DFT results

| Compound | Symmetry | Functional | Result |
|---|---|---|---|
| TiTaC | P31m | DFT-PBEsol | elastic constant C33 368.8 GPa; elastic constant C44 101.8 GPa; Poisson's ratio (Hill average) 0.308; longitudinal speed of sound in a polycrystal 6.033 km/s; transverse speed of sound in a polycrystal 3.178 km/s; elastic Debye temperature 448.3 K |
| RuCuSrGe2 | I-4m2 | DFT-PBEsol | elastic constant C33 97.90 GPa; elastic constant C44 61.04 GPa; Drude plasma energy (mean over directions) 3.907 eV; Drude plasma energy (in the basal plane) 4.181 eV; Drude plasma energy (along c) 3.291 eV; resistivity times mean free path, ρλ (mean over directions) 13.76 10⁻¹⁶ Ω m² |